Calculated properties

With PBE, we obtain for TiVO4 (Pmc21) (-1% biaxial strain in the (001) plane) a magnetic moment per atom of 0.17 μ_B/atom.
Calculations on Li₂PtP₂O₇ (Imma) with PET-OMat-S (machine-learned potential) yield an atomic volume of 13.0 A^3/atom.
Calculations on the manganese ruthenium platinum arsenide Mn₂RuPtAs₂ (Pmn2₁) (at the lattice parameters of Mn₂RuPtP₂) with optB88-vdW yield a near-Fermi-level density of states (DOS, window half-width ≈ 0.4 eV) of 0.509 states/eV per atom, a spin polarisation near the Fermi level of -21.23 % and a maximum local spin moment of 2.948 μ_B.
With PW91, we obtain for the mercury gallium sulfide HgGa₂S₄ (Fmm2) (remark: doubtful: it includes the strain energy of another functional's geometry) a ΔE relative to the I-4 configuration of 12.58 meV/atom.
With LDA, we obtain for the indium aluminum nitride InAlN₂ (P3m1) a theoretical minimum vertical band gap of 0.764 eV. Measurements on Al0.5In0.5N (alloy, wurtzite, P63mc) find an optical gap of 2.56 eV (film, sputtered on sapphire, degenerate n-type 10^20-10^21 cm-3, Burstein-Moss shifted).
Calculations on VTiCN (R3m) (-1.5% axial strain in the [0001] direction) with LDA yield an atomic volume of 8.8 A^3/atom.
With r2SCAN+rVV10, we obtain for Ta2WMoSe8 (P3m1) (-3% biaxial strain in the (0001) plane) a near-Fermi-level density of states (DOS, window half-width ≈ 0.4 eV) of 0.361 states/eV per atom.
With PBE, we obtain for the hafnium niobium silicide HfNb₃Si₄ (Pm) (+2.4% axial strain in the [100] direction) a near-Fermi-level density of states (DOS, window half-width ≈ 0.2 eV) of 0.528 states/eV per atom, an elastic strain energy of 7.030 meV/atom and a uniaxial stress σ (positive in tension) of 5.817 GPa.
With LDA, we obtain for 4H-SiC a theoretical energy gap of 2.17 eV. As measured, it has a band gap of 3.26 eV (4H, indirect).
With MACE-MPA-0 (machine-learned potential), we obtain for the hafnium zirconium niobium nitride Hf₂ZrNbN₄ (Pmm2) a softest optical mode frequency at q = 0 (negative if unstable) of 58.82 1/cm.
Calculations on YSc₃AlInN₆ (Pmm2) (uniaxially strained by +1.6% along [100], zero transverse strain) with PBEsol yield an electron effective mass of 0.36 m0.
With PBEsol, we obtain for NiHg₄ intermetallic (Im-3m) (external pressure of 1.5 GPa) (remark: without LO-TO splitting) a highest-frequency Γ mode without LO–TO splitting of 231 1/cm.
With optB88-vdW, we obtain for the tin chloride SnCl₄ (P2/c) an electron effective mass of 0.67 m0.
Calculations on Cu₂NCl (P3m1) with PBE yield a theoretical energy gap of 0.00 eV.
With PBEsol, we obtain for GeSc₂Se₂Te₂ (I-4m2) a density of 5.358 g/cc, an average nearest-neighbor distance ⟨d_NN⟩ of 2.768 Å, a cell length a of 5.591 Å, a unit-cell edge length c of 11.42 Å and an average distance from the Sc site to its 6 nearest neighbors of 2.789 Å.
With PBE, we obtain for Pd₄GeSi₃ (Pm) (+1% axial strain in the [100] direction) a longest Ge–neighbour distance in the first coordination sphere of 2.853 Å and an average transverse strain of -0.416 %.
With LDA, we obtain for CuInGeS₄ (I-4) ((001) in-plane biaxial strain of +2.4%) an electron effective mass of 0.19 m0.
With rev-vdW-DF2, we obtain for the lead tin oxide PbSnO₂ (P4mm) (ε_biax = +3.6% in the (001) plane, all other strains zero) an average nearest-neighbor distance ⟨d_NN⟩ of 2.300 Å, a smallest first-neighbour distance of lead of 2.388 Å and a longest Pb–neighbour distance in the first coordination sphere of 2.388 Å.
With optB88-vdW, we obtain for HfOS (P213) a ν_H of 0.322, an isotropic aggregate V_P of 5.285 km/s, a transverse sound velocity v_t of the polycrystalline aggregate of 2.711 km/s and a Debye temperature from elastic wave velocities of 363.4 K.
Calculations on InAlAsBi (Pmm2) with PBE yield a formation energy per atom of -0.10 eV per atom.
Calculations on 1T-TiSe₂ (external pressure of 3 GPa) with GFN1-xTB (tight binding) (remark: doubtful: it relaxed to a cell whose proportions differ from the given one's by over 8%) yield a softest optical mode frequency at q = 0 (negative if unstable) of 132.7 1/cm.
With PBE, we obtain for SnGe2N4 (Imma) (-1% biaxial strain in the (001) plane) an electron effective mass of 0.17 m0.
Calculations on the scandium bismuth antimonide Sc₆BiSb (P-6m2) with SevenNet-l3i5 (machine-learned potential) yield a softest optical mode frequency at q = 0 (negative if unstable) of 11.32 1/cm.
Calculations on InGaN2 (Pmn21) (-2% uniaxial strain along [010]) with PBE yield an atomic volume of 13.7 A^3/atom.